Simulation summary

tetragonal Cu5AuPt2 (I4/mmm) by PET-OMAD-S (machine-learned potential) -> bulk modulus K 174 GPa
orthorhombic NbTa2AsP2 (Amm2), -3% uniaxial strain parallel to [001] by MACE-MPA-0 (machine-learned potential) -> strain energy per atom 10.65 meV atom⁻¹, uniaxial tensile stress (negative in compression) -7.120 GPa
tetragonal CdCu2SiS4 (I-42m) by DFT-LDA -> calculated band gap E_g 1.1 eV [measured: CdCu2SiS4 (orthorhombic, Pmn21): band gap 2.45 eV]
L12 Pt3Cr (Pm-3m) by rVV10 -> total magnetic moment per atom 0.7 μ_B/atom [measured: saturation moment per atom 0.545 μB (Cu3Au type, 0 K, ordered state)]
monoclinic AuPS2 (Cm), +0.8% uniaxial strain parallel to [001] by r2SCAN+D4 -> V/N 22 A^3/atom
monoclinic ordered Al0.25Ga0.75O (C2) by HSE06 hybrid DFT -> calculated E_g (direct) 3.454 eV
orthorhombic Ba2F5 (Ibam) by HSE06 hybrid DFT -> calculated band gap E_g 0.0 eV
orthorhombic Nb3SnC2Ge2 (Pmm2) by HSE06 hybrid DFT -> formation energy 0.4 eV atom⁻¹